First-principles data

[r2SCAN+rVV10] Rb3Ag2HgCl9 (P-3m1, No. 164): Re(ε) at 633 nm = 0.51, absorptive part ε2 of the complex permittivity for 633 nm light = 0.56
[r²SCAN] Zr5Sb3Se (P6_3/mcm, No. 193): Re(ε) at 633 nm = -4.5, absorptive part ε2 of the complex permittivity for 633 nm light = 15
[r²SCAN] RhZnAl3 (P2_1/c, No. 14): Re(ε) at 633 nm = 19, absorptive part ε2 of the complex permittivity for 633 nm light = 26
[r²SCAN] SrIrPdGa2 (I-4m2, No. 119): Re(ε) at 633 nm = -5.6, absorptive part ε2 of the complex permittivity for 633 nm light = 22
[r²SCAN] La2RhIn6Sn2 (P4/mmm, No. 123): Re(ε) at 633 nm = -10, absorptive part ε2 of the complex permittivity for 633 nm light = 22
[r2SCAN+rVV10] Zr4AsTe5 (C2/m, No. 12): Re(ε) at 633 nm = -0.46, absorptive part ε2 of the complex permittivity for 633 nm light = 14
[r²SCAN] In6Bi (R-3, No. 148): Re(ε) at 633 nm = -35, absorptive part ε2 of the complex permittivity for 633 nm light = 21
[r²SCAN] Y3RhIr2In2Ge (Amm2): Re(ε) at 633 nm = -0.33, absorptive part ε2 of the complex permittivity for 633 nm light = 15